We ran r²SCAN+rVV10 on Ba12Pd5Cu (space group C2/m) and found that its D$_{calc}$ is 4.57 g cm⁻³, its energy relative to the most stable decomposition products is 20 meV atom⁻¹, its energy of cohesion is 3.28 eV/atom and its total DOS at the Fermi energy is 0.59 per eV per atom.
We ran r²SCAN+rVV10 on the MAX-phase Mn$_{2}$GaC(20-21) surface and found that its surface formation energy is 1.83 J m-2.